LiFeTi2O6 (R3) by hybrid DFT (HSE06) (remark: not the ground state) -> ΔH_f -2.70 eV per atom